Compound	Space group	System	Theory	Remark	Result
PtFe6Ni7	No. 123	-	BEEF-vdW	-	DOS spin polarization near E_F -51.01 %; highest spin moment of any atom 2.705 μ_B
Gd3S2F4	No. 139	uniaxial strain ε = +3% along [001]	WC	-	DOS spin polarization near E_F -97.97 %; highest spin moment of any atom 6.723 μ_B
Mn2Ni3	No. 166	biaxially strained by -3.6% in the (10-10) plane	r2SCAN	-	DOS spin polarization near E_F -35.57 %
MoCo3B2	No. 191	using the NbCo3B2 cell parameters	TASK	-	DOS spin polarization near E_F 20.47 %; highest spin moment of any atom 0.428 μ_B
Rh4NiCu5	No. 156	biaxially strained by -1% in the (0001) plane	PBEsol	-	DOS spin polarization near E_F -13.47 %; highest spin moment of any atom 0.642 μ_B; total energy per atom referenced to zero strain 3.371 meV/atom; mean in-plane normal stress in the tension-positive convention -4.646 GPa
NiAu	No. 166	-	r2SCAN	-	DOS spin polarization near E_F -72.73 %
NbAlCo	P63/mmc	on the lattice of NbRuCo	HSE12	-	DOS spin polarization near E_F -35.45 %; highest spin moment of any atom 1.836 μ_B
La2Ni3MnGe4	No. 115	-	MS-B86bl	doubtful	DOS spin polarization near E_F 2.24 %
W2Ru7Co3	No. 6	-	HSE06	doubtful: the cells may be in different spin or electronic states, so their differences needn't come from the stated change	DOS spin polarization near E_F -4.22 %; highest spin moment of any atom 2.232 μ_B
FeIr8	No. 139	biaxially strained by +1% in the (001) plane	r2SCAN	-	DOS spin polarization near E_F 15.18 %; highest spin moment of any atom 3.128 μ_B; mean in-plane normal stress in the tension-positive convention 5.581 GPa
EuZnIn	No. 44	biaxially strained by -0.8% in the (001) plane	PBEsol	-	DOS spin polarization near E_F 74.70 %; highest spin moment of any atom 6.806 μ_B; total energy per atom referenced to zero strain 0.857 meV/atom; mean in-plane normal stress in the tension-positive convention -0.733 GPa
SrAu3Ni2	No. 191	-	r²SCAN+rVV10	-	DOS spin polarization near E_F -42.58 %; highest spin moment of any atom 0.277 μ_B
Ba2CoZnSe6	No. 225	-	PBEsol	-	DOS spin polarization near E_F -32.46 %; highest spin moment of any atom 0.785 μ_B
Zr2Co3NiSi4	C222	-	PBEsol	-	DOS spin polarization near E_F -0.92 %; highest spin moment of any atom 0.067 μ_B
OsCl2F6	R-3	-	r2SCAN	-	DOS spin polarization near E_F 99.93 %; highest spin moment of any atom 1.803 μ_B
CrPt7	No. 225	-	PBEsol	doubtful	DOS spin polarization near E_F 30.52 %
Rh2NiAg3	No. 12	-	r2SCAN	-	DOS spin polarization near E_F -52.27 %; highest spin moment of any atom 0.969 μ_B
VClBr3	Pmn21	at 1 GPa	r²SCAN+D3(BJ)	-	DOS spin polarization near E_F 100 %
Fe3Ni	No. 194	external pressure of 8 GPa	PBEsol	-	DOS spin polarization near E_F 57.25 %; highest spin moment of any atom 0.878 μ_B
InVF6	No. 225	-	TPSS	-	DOS spin polarization near E_F 100 %; highest spin moment of any atom 1.843 μ_B
ordered Ti0.75Hf0.25Mn	No. 69	-	PBEsol	-	DOS spin polarization near E_F -43.93 %; highest spin moment of any atom 0.943 μ_B
CsReCl6	No. 166	external pressure of 3 GPa	r2SCAN	-	DOS spin polarization near E_F 100 %; highest spin moment of any atom 1.668 μ_B